Computed values

| Crystal | System | Method | Remark | Result |
|---|---|---|---|---|
| low-density non-crystalline InGaZnO4 (mass density 5.53 g/cm³) | In atom (bonded to 4 O; to 5 O without the defect; 2.49 Å from the defect) at an O vacancy (charge 0; the missing O was bonded to 4 In; nearest metals In at 2.0 Å, In at 2.1 Å, In at 2.5 Å, In at 2.5 Å and Ga at 3.5 Å) | HSE06 on r2SCAN geometries | such values missed their lab check, which had only other elements; a learned potential made the glass | ¹¹⁵In quadrupole coupling C_Q (eQV_zz/h) 299 MHz |
| gas-phase reaction [Y(OH)3]2 → 2 Y(OH)3 | - | ωB97M(2)//PBE0-D3(BJ) | not checked against measurements | dissociation enthalpy at 298 K 267.8 kJ mol⁻¹ |